Computed values

Task: estimate the HSE06 result for As2CdO6 [#162].
Answer: calculated smallest direct gap 4.64 eV and calculated fundamental gap including spin–orbit effects 4.20 eV

Task: estimate the HSE06 result for As2OSr4 [#139].
Answer: calculated smallest direct gap 1.90 eV and calculated fundamental gap including spin–orbit effects 1.74 eV

Q: What does r2SCAN+rVV10 give for AlGaMgTe4 [#82]?
A: The calculated smallest direct gap is 2.26 eV.

Task: estimate the HSE06 result for Ga5O7 [#7].
Answer: calculated smallest direct gap 3.73 eV and calculated fundamental gap including spin–orbit effects 3.73 eV

Q: What does HSE06 give for Ag2PbAl2Sn3S8 [P21/c]?
A: The calculated smallest direct gap is 1.84 eV and the calculated fundamental gap including spin–orbit effects is 1.62 eV.

Q: What does HSE06 give for Ca8O7(O2) [Immm]?
A: The calculated smallest direct gap is 5.28 eV.

Task: estimate the HSE06 result for AsBa2LaS8Sr6 [#136].
Answer: calculated smallest direct gap 1.57 eV and calculated fundamental gap including spin–orbit effects 1.49 eV

Task: estimate the HSE06 result for Rh4Te4Ti3 [#121].
Answer: calculated smallest direct gap 1.64 eV

Task: estimate the HSE06 result for Mg7Mn2O10 [#5].
Answer: calculated smallest direct gap 2.19 eV, crystal density 3.97 g/cm3 and energy above the convex hull of competing phases 60 meV atom⁻¹

Task: estimate the HSE06 result for BaCo2La2O8Th [#123].
Answer: calculated smallest direct gap 2.81 eV, crystal density 7.19 g/cm3 and energy above the convex hull of competing phases 55 meV atom⁻¹

Task: estimate the HSE06 result for GdLi2Nb20O32Sc [#1].
Answer: calculated smallest direct gap 1.10 eV

Experiment gives CSi (alpha, wurtzite, P63mc) a density of 3.21 g/cm³ (300 K). Experiment gives CSi (cubic, F-43m) a smallest direct gap of 6.0 eV (300 K).
Task: estimate the HSE06+D3 result for CSi [#186].
Answer: calculated smallest direct gap 4.59 eV, crystal density 3.31 g/cm3 and energy above the convex hull of competing phases -351 meV atom⁻¹

Task: estimate the HSE06 result for CrGaMo2O8 [#71].
Answer: calculated smallest direct gap 2.09 eV, crystal density 5.92 g/cm3 and energy above the convex hull of competing phases 48 meV atom⁻¹

Task: estimate the HSE06 result for CaCu2O4 [#128].
Answer: calculated smallest direct gap 3.28 eV

Task: estimate the HSE06 result for CaBiOBr2F [P4/nmm].
Answer: calculated smallest direct gap 3.65 eV

Task: estimate the HSE06 result for BaSrBiInSeS4 [Cmc21].
Answer: calculated smallest direct gap 2.58 eV and calculated fundamental gap including spin–orbit effects 2.09 eV